First-principles data

An interstitial Li atom in ordered Hf$_{0.5}$Zr$_{0.5}$O$_{2}$ [#2] (an ordered alloy) was studied in HSE06 (remark: a lower state may be missing; the carriers may be the host's own; the host's gap may be too narrow; this method missed its lab check), where its charge-state transition level (+/0) referenced to the VBM equals 5.17 eV and its charge-state transition level (+/0) under the CBM equals 0.28 eV.

Within HISS + one-dimensional multiphonon theory with HSE06 coupling, Sr on Hf's site in monoclinic HfO2 [P21/c] (net spin 2 μB at charge +2 and 1 μB at charge +1, in a metastable form at charge +2) (remark: the host also self-traps holes; from an extrapolated curve; such values missed their lab check badly, and real capture can be far faster) is found to have a σ$_{p}$(T = 300 K) for direct multiphonon capture of a hole at a defect of charge +1 of 1.4e-17 cm².

near-interface trivalent silicon (two Si back bonds, one O back bond), Al$_{2}$O$_{3}$ on Si(001) (0.6 Å into the Si from interface 1, the upper (001) face of Si against Al2O3, total charge 0, reaction: Si• + HF → Si-F + H) was studied in r2SCAN+rVV10 (remark: one path at one site in one model; a route with other bond changes is lower; the released atom ends up bonded, not free; not checked against measurements), where its E$_{TS}$ − E(DB⁰) − E(HF, gas) equals 0.74 eV.

gaseous CrF⁺ (quintet, cation of: chromium monofluoride) was studied in ωB97X-D3(BJ), where its Cr-F internuclear distance equals 1.715 Å.

Within HSE06 on r2SCAN+rVV10 geometries, polar orthorhombic ZrO$_{2}$ (space group Pca2_1) with 3.12% of the cations replaced by Al and 1.56% of the anions replaced by F (stress-free, one quasi-random Zr31AlO63F cell) (remark: not checked against measurements) is found to have a computed bandgap energy (counting any defect levels) of 5.56 eV.

Au on Ta's site in amorphous Ta50N32O18 (mean over sites) was studied in PBEsol on r2SCAN geometries (remark: not checked against measurements; a learned potential made the glass; some hops differ from the host atom's; only 2 sites gave a value; sites were chosen for an easy hop of the host's atom), where its impurity–vacancy binding energy with a neighboring V_Ta (positive values mean attraction) equals -0.08 eV.

Within r2SCAN+rVV10, a shorted capacitor of tetragonal (P4mm) PbTiO3 (001) between Pt(001) electrodes (17 cation planes thick, ending in PbO, fcc Pt strained to fit the film, abrupt single-domain model, with Ca in place of all the outermost cations at its top interface, polarized away from the top interface, planes counted from the interface that the polarization points away from) (remark: not checked against measurements) is found to have an avg. cation Bader charge, cation plane no. 1 of 1.58 e, an avg. cation Bader charge, cation plane no. 2 of 2.29 e, an avg. cation Bader charge, cation plane no. 3 of 1.43 e, an avg. cation Bader charge, cation plane no. 4 of 2.29 e, an avg. cation Bader charge, cation plane no. 5 of 1.43 e and an avg. cation Bader charge, cation plane no. 6 of 2.29 e.

B on O's site in Si2ON2 [Cmc21] (in the growth that favours it most, with chemical potentials relative to the elements of -0.51 eV for B and -4.66 eV for O) was studied in r2SCAN with HSE06 band edges (remark: not checked against measurements), where its formation energy in the +2 charge state with the Fermi level at the valence band maximum equals 1.51 eV, its formation energy in the +1 charge state with the Fermi level at the valence band maximum equals 2.41 eV, its formation energy in the 0 charge state with the Fermi level at the valence band maximum equals 4.74 eV, its formation energy in the -1 charge state with the Fermi level at the valence band maximum equals 8.43 eV, its formation energy in the -2 charge state with the Fermi level at the valence band maximum equals 13.78 eV and its formation energy ΔE$_{f}$ with the Fermi level at the center of the bandgap equals 4.74 eV.

an AbC BcA-stacked parallel PtS$_{2}$ bilayer (sites lettered from the bottom, anions in capitals) was studied in optB86b-vdW (remark: not checked against measurements), where its computed bandgap energy equals 1.19 eV.

N-substituted O site in an a-HfO$_{2}$ layer stack contacted by Ti$_{3}$AlC(001) electrodes (8.8 Å from the electrode's outer plane at interface 1, in the amorphous HfO2, at a site bonded to 3 Hf, 7.2×10¹³ per cm²) was studied in HSE06 (remark: one site in one model; run without spin), where its charge state at the electrode Fermi level equals -1 e, its number of electrons donated to the metal gate by the defect, Bader partitioning equals -0.16, its shortest interatomic distance from the N atom to a bonded neighbor, Hf equals 2.13 Å and its Bader effective charge of the N atom (negative = electrons gained) equals -1.81 e.

Within harmonic transition-state theory on r2SCAN+rVV10//rev-vdW-DF2, Si$_{2}$H$_{6}$* + Br* → SiH$_{3}$SiH$_{2}$* + HBr* on the Si-terminated (10$\bar{1}$1) surface of hexagonal MoSi$_{2}$ (remark: the same calculation in rev-vdW-DF2 missed its lab check on barriers; the surface itself rearranges) is found to have a log10 of the forward rate constant in s⁻¹ at 200 °C, per site at unit coverages of -4.9, a log10 of the forward rate constant in s⁻¹ at 300 °C, per site at unit coverages of -2.0 and a log10 of the forward rate constant in s⁻¹ at 400 °C, per site at unit coverages of 0.1.

An In atom (bonded to 6 O; 2.90 Å from the defect) at an O vacancy holding two H (charge +2; as one H on metal and a hydroxyl; the missing O was bonded to 2 In, 1 Ga and 1 Zn; nearest metals Ga at 1.7 Å, Zn at 2.0 Å, In at 2.6 Å, In at 2.9 Å and Ga at 3.1 Å) in underdense amorphous InGaZnO$_{4}$ of density 5.53 g/cm³ was studied in HSE06 on r2SCAN geometries (remark: such values missed their lab check, which had only other elements; a learned potential made the glass), where its indium-115 quadrupolar coupling C_Q equals -209 MHz.

The reaction AsH3(g) → AsH2* + H* (dissociative adsorption) at the two atoms of one dimer (bare Si and bare Si) on bare Si(001)-2×1 surface with one As atom occupying the closest equivalent top-layer position that has no bond to the site (2.36 nm² cell) was studied in r2SCAN+rVV10 (remark: this method missed its lab check on barriers; a lower path may exist), where its E$_{TS}$ relative to separated reactants equals -0.38 eV and its energy barrier of the reverse step equals 2.18 eV.

clean In$_{0.5}$Ga$_{0.5}$As(110) with adsorbed SiH$_{2}$Cl$_{2}$ (coverage 0.69 per nm², reacted: split into SiH2Cl (on As) and Cl (on Ga), 1 Si-Cl bond opened) was studied in HSE06-D3//r2SCAN+rVV10 (remark: the same calculation in r2SCAN+rVV10 missed its lab check; the alloy is an ordered stand-in; other products may be lower), where its adsorption energy of the reacted state relative to the gas-phase molecule (negative if exothermic) equals -1.50 eV.

AlHCl$_{2}$/RuAl(100) (Al-terminated) was studied in rev-vdW-DF2 (remark: this method missed its lab check), where its ΔE$_{ads}$ (negative for stable adsorption) equals -2.52 eV and its reaction energy of formation from solid aluminum, gaseous HCl and gaseous H$_{2}$ equals -4.19 eV.

polar orthorhombic (Pca21) ZrO2 with Ba on 3.12% of the cation sites and compensating vacancies on 1.56% of the O sites ((111) film at -2% biaxial strain, one quasi-random Zr31BaO63 cell, uniform polarization reversal with oxygen crossing the cation planes, through Pbcm) was studied in r2SCAN+rVV10 (remark: not checked against measurements), where its ferroelectric switching energy barrier equals 108.8 meV per formula unit, its ΔE between final and initial polarization states, E$_{final}$ − E$_{initial}$, with dopants kept on their original sites equals -5.6 meV per formula unit, its ½ΔP on switching, c-axis component equals 60.5 μC/cm2 and its P$_{s}$ along the film normal equals 36.1 μC/cm2.

the reaction of the HF$_{2}$⁻ anion with SiF$_{3}$–SnH$_{3}$ (model compound for SiGeSn) that cleaves the Si–Sn linkage in water (3 further explicit waters, etchant at 1 mol/L, associative path) was studied in PBE0-D3(BJ)/SMD//B3LYP-D4 (remark: this method missed its lab check; no saddle was found, so a constrained structure stands in for it), where its first transition-state free energy referenced to the reactants at infinite separation (silicon–fluorine bond formation, 25 °C) equals 28.0 kJ mol⁻¹.

S on C's site in 3C-SiC [F-43m] was studied in r2SCAN, where its net atomic charge of S from Bader analysis, defect charge state +2 equals -1.65 e and its net atomic charge of S from Bader analysis, defect charge state +1 equals -1.64 e.

Within transition-state theory on ωB97M-V//r2SCAN+rVV10, ethanol adsorbed on β-Si3N4(0001) with 6.0 OH and 6.0 NH per nm² (1.50 nm² cell, gas at 10 Pa) (remark: not checked against measurements; the slab has a lower form) is found to have a log₁₀ of the equilibrium fractional surface coverage of the undissociated molecule at 250 °C, reactions excluded of -5.9.

Within transition-state theory on rev-vdW-DF2//r2SCAN+rVV10, the reaction Mo(NMe2)4 → C8H23MoN4* + H* (by C-H scission; Mo(NMe2)4 = tetrakis(dimethylamido)molybdenum) on clean W(110) (1.13 nm² cell, gas at 10 Pa) (remark: this method missed its lab check on sticking probabilities; a lower, reacted state exists; other bonds change too; the adsorbed molecule has a nearly broken bond; with estimated vibrations) is found to have an activation energy for reaction out of the adsorbed state from the Arrhenius equation at 250 °C of 0.41 eV and a log10 of the rate constant from the adsorbed state in s⁻¹ at 250 °C of 9.0.

Within r2SCAN+rVV10//rev-vdW-DF2, bond scission in adsorbed C$_{2}$H$_{4}$ to give 2 CH$_{2}$* on the Si/Ti-terminated surface of Ti$_{5}$Si$_{3}$(0001) (remark: not checked against measurements; run without spin, with rev-vdW-DF2's change with spin added; the program warned about an electronic state) is found to have a reaction energy relative to isolated adsorbed species, without coadsorbate interactions of -0.52 eV.

the second transition state in the aqueous cleavage of the Si-C bond of Si(OH)3-C≡CH (a cluster model of a low-k film, as made or after a plasma) by acid hydrolysis with H3O⁺ (3 further explicit waters, etchant at 1 mol/L, associative path; at this point: Si-C breaks and 3 H transfers) was studied in B3LYP-D4/C-PCM, where its Si–C(leaving group) distance equals 2.174 Å and its magnitude of the imaginary vibrational frequency equals 1082 cm⁻¹.

Within B3LYP-D4/C-PCM with no outer waters, [Cr(OH)(H$_{2}$O)$_{4}$]+ in water (square pyramidal, quintet) is found to have an O–H bond length of the H with the most positive partial charge of 0.971 Å, a zero-point energy correction of 285.3 kJ mol⁻¹ and a number of atoms coordinated to Cr of 5.

Within HSE06 on r2SCAN+rVV10 geometries, layered hexagonal phase of GaN with an indium cation fraction of 33.3%, constrained to stay flat (clamped to the wurtzite phase's (0001) plane at +2% biaxial strain, one quasi-random Ga32In16N48 cell) (remark: not checked against measurements) is found to have a valence-band maximum (VBM) position vs. that of the WZ film, with energies lined up at the anions of 0.04 eV and a conduction band minimum relative to that of the wurtzite film, aligned at the anions of 0.24 eV.

Within ωB97M-V//ωB97X-D3(BJ), the gas-phase dissociative ionization e⁻ + AlH2(vinyl) → AlH(vinyl) + H⁺ + 2 e⁻ (remark: not checked against measurements) is found to have an E$_{th}$ (thermochemical, 0 K) of 17.15 eV.

LaRe$_{2}$Si$_{2}$ [#74] (r2SCAN structure, axes a < b < c) was studied in LAK, where its specific Sharvin conductance, (001) plane equals 0.0928 ×10¹⁵ S/m², its specific Sharvin conductance, (100) plane equals 0.296 ×10¹⁵ S/m², its specific Sharvin conductance, (010) plane equals 0.242 ×10¹⁵ S/m², its specific Sharvin conductance, (110) plane equals 0.273 ×10¹⁵ S/m², its specific Sharvin conductance, (101) plane equals 0.293 ×10¹⁵ S/m² and its specific Sharvin conductance, (011) plane equals 0.238 ×10¹⁵ S/m².

Within LAK on r2SCAN geometries, a Ga atom (bonded to 5 O; 3.40 Å from the defect) at interstitial H (charge -1; as a hydroxyl; nearest metals Ga at 2.4 Å, Ga at 2.4 Å, Ga at 2.8 Å, Ga at 3.2 Å and Ga at 3.4 Å) in amorphous Ga$_{2}$O$_{3}$ (remark: such values missed their lab check; a learned potential made the glass; metals trap two of the electrons, and in HSE06 such forms are almost never as stable as charge +1; includes a lasting rearrangement of the glass) is found to have a C_Q(⁷¹Ga) of -23.5 MHz.

Cl occupying the oxygen site in amorphous 1:1:2 In-Ga-Zn oxide (mean over sites, Fermi level at the conduction band minimum, against ½Cl2 and ½O2) was studied in HISS (remark: a learned potential made the glass; not checked against measurements; some of its traps are shallow in r2SCAN, and may ionise in a larger cell), where its formation energy in charge state -1 equals 3.24 eV.

gaseous SnO(OH) (name: hydroxooxotin) was studied in ωB97M-V without VV10//ωB97X-D3(BJ) (remark: not checked against measurements), where its mean static electronic polarizability ⟨α⟩ equals 7.22 Å3.

the gas-phase dissociative electron attachment e⁻ + HfCl3(NEtMe) → HfCl3⁻ + NEtMe was studied in r2SCAN-D4//ωB97X-D3(BJ) (remark: not checked against measurements), where its E$_{th}$ (thermochemical, 0 K) equals 2.93 eV.

Zr$_{2}$Rh [#140] (r2SCAN structure) was studied in PBEsol + Boltzmann transport with a constant mean free path (remark: the same calculation in r2SCAN missed its lab check; the lattice has imaginary phonons at 295 K in one or more functionals), where its ordinary Hall coefficient for B ∥ a and ω$_{cτ}$ ≪ 1 at 295 K (R$_{H}$ < 0 for electrons) equals 1.49 ×10⁻¹⁰ m³/C, its R$_{H}$ (ordinary, B → 0, B ∥ c, T = 295 K, negative if electron-like) equals -2.05 ×10⁻¹⁰ m³/C and its direction-averaged initial slope dρ_H/dB of the ordinary Hall resistivity at 295 K (negative if electron-like) equals 0.308 ×10⁻¹⁰ m³/C.

CH$_{3}$CH(CH$_{3}$)NH* → CH$_{3}$CH(CH$_{3}$)N* + H* on Ni/Si-terminated NiSi(111) was studied in optB88-vdW//rev-vdW-DF2 (remark: the same calculation in rev-vdW-DF2 missed its lab check), where its E$_{a}$ from the adsorbed reactant equals 0.73 eV.